| Compound | Symmetry | Case | Method | Result |
|---|---|---|---|---|
| ZrTi5Ge3 | Amm2 | - | AM05 | density of electronic states g(E) within roughly 0.4 eV on either side of the Fermi level 0.777 states/eV per atom |
| Nb12MoAl3 intermetallic | Pmmm, orthorhombic | aluminum-site gallium (site 1 of 2), sublattice concentration 1/6 | OFR2 | density of electronic states g(E) within roughly 0.4 eV on either side of the Fermi level 1.003 states/eV per atom |
| titanium aluminum carbide Ti2AlC | R3m, rhombohedral | neutral missing aluminum atom, 64-site supercell | optB88-vdW | density of electronic states g(E) within roughly 0.4 eV on either side of the Fermi level 0.511 states/eV per atom |
| Ru2CuAl3 intermetallic | P4/nmm, tetragonal | - | r²SCAN+SOC | density of electronic states g(E) within roughly 0.4 eV on either side of the Fermi level 0.308 states/eV per atom |
| gamma-CuTi-type TiAg | - | - | vdW-DF2 | density of electronic states g(E) within roughly 0.4 eV on either side of the Fermi level 0.654 states/eV per atom |
| LuPtAl intermetallic | Pnma, orthorhombic | neutral missing lutetium atom, 24-site supercell | HSE06 | density of electronic states g(E) within roughly 0.4 eV on either side of the Fermi level 0.351 states/eV per atom |
| CoPdAu2In | P3m1 | neutral Co-on-Au antisite (8-fold site), 30-atom cell | OFR2 | density of electronic states g(E) within roughly 0.4 eV on either side of the Fermi level 0.562 states/eV per atom; spin polarization P close to the Fermi level -4.96 %; net spin magnetic moment per cell 1.986 Bohr magnetons; largest local spin magnetic moment μ_spin 2.035 Bohr magnetons |
| lanthanum iridium palladium telluride La4IrPdTe2 | P2/m, monoclinic | - | r²SCAN+SOC | density of electronic states g(E) within roughly 0.4 eV on either side of the Fermi level 0.608 states/eV per atom |
| RuBi2O6 | C2/m | - | PBEsol | density of electronic states g(E) within roughly 0.4 eV on either side of the Fermi level 0.335 states/eV per atom |
| BaMgZn2Al2 intermetallic | P-3m1, trigonal | - | r2SCAN | density of electronic states g(E) within roughly 0.4 eV on either side of the Fermi level 0.435 states/eV per atom |
| Ti3Ta2NbRu6 | P4mm | - | LDA | density of electronic states g(E) within roughly 0.4 eV on either side of the Fermi level 1.087 states/eV per atom |
| hafnium zirconium gold antimonide Hf3Zr3AuSb2 | P31m, trigonal | antimony-site bismuth, sublattice concentration 1/6 | HSE06 | density of electronic states g(E) within roughly 0.4 eV on either side of the Fermi level 0.452 states/eV per atom |